First-principles data

DFT-PBEsol run on Al3Ti (space group I4/mmm), Cl on Al's site near Al on Ti's site, D022 structure (remark: not checked against measurements) finished: formation energy relative to that of off-center Cl on Ti's site = -0.15 eV